Calculated properties

With DFT-PBEsol, we obtain for InAl3PSb3 (space group R3m) (uniaxial strain ε = -3% along [11-20]) a strain energy Es of 6.610 meV per atom and a uniaxial stress σ (positive in tension) of -2.536 GPa.
Calculations on Sc4Zn3Mg (space group R-3m) with PET-MAD-S 1.6 (machine-learned potential) yield a ΔEf of -0.3 eV per atom.
Calculations on ScGaN2 (space group P2/m) with DFT-HSE06 (remark: without LO-TO splitting) yield an ω_max(Γ) of 729 cm^-1.
Calculations on caesium nitrite (space group C2) with DFT-PBEsol yield a bulk modulus K of 14 GPa.
Calculations on BaCaBiPO6 (space group R3) with DFT-r2SCAN yield a total (electronic + ionic) dielectric constant of 47.
Calculations on SrIr2Zn (space group R-3m) with DFT-PBEsol yield a volume of 22 A^3/atom.
Calculations on LaCu3B (space group Pm-3m) with DFT-PBEsol yield a softest optical mode frequency at q = 0 (negative if unstable) of -122.5 cm^-1.
With DFT-PBEsol, we obtain for ZrIrBi (space group F-43m) (remark: without LO-TO splitting) an ω_max(Γ) of 182 cm^-1.
In the lab, unstrained GaN (zincblende, F-43m) shows a band gap of 3.3 eV (0 K, direct). Calculations on zinc-blende GaN (space group F-43m) (-2.4% biaxial strain in the (001) plane) with r2SCANh yield a calculated lowest direct bandgap of 2.920 eV.
With DFT-PBEsol, we obtain for GaSbO3 (space group R3m) a softest optical mode frequency at q = 0 (negative if unstable) of 174.6 cm^-1, a mean high-frequency relative permittivity of 5.188, a zero-frequency electronic refractive index (directional average) of 2.278 and a birefringence (ne − no) of -0.115.
Calculations on Sr2ScNbO6 (space group C2/m) (strained +2.4% in shear between [001] and [010]) with DFT-PBEsol yield a softest optical mode frequency at q = 0 (negative if unstable) of 51.26 cm^-1, a mean high-frequency relative permittivity of 4.984 and a zero-frequency electronic refractive index (directional average) of 2.232.
With rVV10, we obtain for TaNb2Te6H3 (space group Cm) a bulk modulus K of 44 GPa.